* 2H-AlN, defect pair of a carbon atom occupying a nitrogen lattice site and a gallium atom occupying an aluminum lattice site, charge 0, spin 1/2, about C1 symmetry, nucleus: Al with 3 N at 1.88 to 1.91 Å and 1 C at 1.94 Å, 1.94 Å from the atom with the most spin: PBEsol on HSE06 geometries (remark: the isotropic part lacks core polarization) isotropic hyperfine parameter a for ²⁷Al -17.0 MHz, b(²⁷Al) = (A_∥ − A_iso)/2 2.35 MHz
* θ-Al2O3, defect pair of a nitrogen atom occupying an oxygen lattice site and interstitial hydrogen, charge -1, spin 1/2, on the O site with 3 Al at a mean 1.83 Å, about Cs symmetry, nucleus: Al with 6 O at 1.78 to 2.03 Å, 4.69 Å from the atom with the most spin: HSE (remark: this charge is never the stable one; the isotropic part lacks core polarization) isotropic hyperfine parameter a for ²⁷Al 75.1 MHz, b(²⁷Al) = (A_∥ − A_iso)/2 2.55 MHz